First-principles data

ordered CdSe0.5Te0.5 in I-42d, at 0.5 GPa | MS1 | calculated smallest direct gap 0.898 eV
RuZrLiSb in F-43m | HSE06 | calculated smallest direct gap 2.423 eV